Crystal  Symmetry  System  Method  Remark  Result
MoO2Cl2  -  sheet  HSE06 hybrid DFT  -  calculated widest gap near the Fermi level 3.418 eV; calculated gap between filled and empty levels 3.418 eV
RuAsTe(001) surface  No. 14  slab thickness = 14.7 Å  r2SCAN meta-GGA  -  mean distance to the nearest neighbour 2.474 Å; distance between the film's outermost nuclei 13.23 Å; shortest distance between two atoms 2.336 Å
AgGaP2Se6  No. 163  atomically thin sheet, 1 layer thick  rev-vdW-DF2  -  ionization energy 5.60 eV
AuInTe2(100) surface  No. 4  slab thickness = 6.8 Å  HSE06 hybrid DFT  -  electron affinity 4.21 eV
PdAl2  Fm-3m  Zr substituting for Al, 1 in 16  DFT (PBEsol)  -  density of states within about 0.4 eV of the Fermi level 0.438 states/eV per atom
Ag4Al3(010) surface  No. 8  slab thickness = 7.4 Å  MACE-MPA-0 (machine-learned potential)  -  surface energy 0.85 J/m2
GaAl6PAs6  No. 160  neutral point defect P_Al (site 5 of 6), 42-atom supercell, referenced to the pure elements  PET-MAD-S 1.6 (machine-learned potential)  -  formation energy 2.88 eV
Ba2Ir2BSn2  No. 12  point defect Ru_Ir, 1 out of 8  PET-OMat-S (machine-learned potential)  -  substitution energy 0.80 eV
Sc4GaC2Sb  P-6m2  neutral C vacancy, 32-atom cell, from the pure elements  r2SCAN meta-GGA  -  formation energy 2.00 eV
Zr2Ru3PdSi3(010) surface  No. 38  slab thickness = 5.4 Å  DFT (PBEsol)  -  surface energy 2.54 J/m2
Rh2Ni  No. 59  -  MACE-MPA-0 (machine-learned potential)  -  lowest optical phonon at the zone centre (negative if imaginary) 88.32 cm⁻¹
Ni4Zn  -  (110)-oriented film, ~12 Å slab cut parallel to {210} of the cubic parent structure, with Pt occupying the outermost Ni sites  r2SCAN meta-GGA  -  net magnetic moment 0.39 μB/atom
Au5Ag2  P-1  neutral Au-on-Ag antisite, 28-atom cell  HSE06 hybrid DFT  -  density of states within about 0.4 eV of the Fermi level 0.230 states/eV per atom
MnAl2(010) surface  No. 70  slab thickness = 3.9 Å  DFT (PBEsol)  -  surface energy 2.22 J/m2
MnPt4Ni5  No. 83  -  DFT (PBEsol)  -  elastic constant C13 184.2 GPa; elastic constant C33 280.7 GPa; elastic constant C44 131.0 GPa; largest spin moment on one atom 3.327 μB; Poisson's ratio (Hill average) 0.315; longitudinal speed of sound in a polycrystal 4.878 km/s
Zr4Zn2S(010) surface  No. 12  slab thickness = 9.4 Å  r2SCAN meta-GGA  -  mean distance to the nearest neighbour 2.511 Å; distance between the film's outermost nuclei 7.969 Å; shortest distance between two atoms 2.441 Å
Rh2Pt7  No. 162  point defect Ni_Pt (next to 6 Pt and 6 Rh), 1 out of 21  r2SCAN meta-GGA  -  lattice constant a 4.783 Å; lattice constant c 6.772 Å; mean distance from the doped site to its 12 nearest neighbours 2.716 Å; change in volume per atom -0.290 %
Fe2CoB2(101) surface  No. 127  slab thickness = 3.8 Å  PBEsol+DMFT  -  largest lasting moment of a d shell in the paramagnet 2.024 μB; largest instantaneous moment of a d shell 2.444 μB
ordered Mg0.25Zn0.75Se  No. 215  neutral point defect V_Mg, 32-atom supercell, referenced to the pure elements  DFT-LDA  doubtful: it includes the strain energy of another functional's geometry  formation energy 5.12 eV
Au4Ga3Sb3  No. 156  point defect In_Au (site 3 of 4), 1 out of 12  r2SCAN meta-GGA  -  substitution energy 0.78 eV
CaAu4Ag2  I4/mmm  -  PET-OMat-S (machine-learned potential)  -  lowest optical phonon at the zone centre (negative if imaginary) 39.63 cm⁻¹
Sc3Co2In4  P-6  neutral Co-on-Sc antisite, 27-atom cell  r2SCAN+rVV10  -  density of states within about 0.4 eV of the Fermi level 0.551 states/eV per atom; spin polarisation near the Fermi level -17.84 %; net spin moment of the cell 5.034 μB; largest spin moment on one atom 1.938 μB
TiTaSi4  No. 22  neutral point defect Ti_Si (10-fold site), 36-atom supercell, referenced to the pure elements  r2SCAN meta-GGA  -  formation energy 0.74 eV
Cs2LiFeCl6  No. 225  -  DFT (PBEsol)  not the ground state  formation energy -1.55 eV/atom